{"compound": "BaSrCa₄P₂Sb₂", "space_group": "I4mm", "method": "SevenNet-l3i5 (machine-learned potential)", "formation energy [eV per atom]": -1.01}
{"compound": "SrPbTe₂", "space_group": "P3̄1m", "method": "N12", "formation energy [eV per atom]": -0.88}
{"compound": "HfAg", "space_group": "P4/nmm", "method": "r2SCAN+SOC", "formation energy [eV per atom]": -0.11}
{"compound": "Y₆MnAs₂", "space_group": "P6̄2m", "method": "HSE06", "remark": "doubtful: it includes the strain energy of another functional's geometry", "formation energy [eV per atom]": -0.76}
{"compound": "Nb₃V₃GeSi₂", "space_group": "P6̄2m", "method": "r2SCAN", "formation energy [eV per atom]": -0.60}
{"compound": "HfLiAu₃Hg", "space_group": "Cm", "method": "r2SCAN", "formation energy [eV per atom]": -0.35}
{"compound": "Ga₂SiTe", "space_group": "I4̄2d", "method": "MS-PBEl", "formation energy [eV per atom]": -0.11}
{"compound": "Y₃ScO₆", "space_group": "R3̄", "method": "r2SCAN", "formation energy [eV per atom]": -3.93}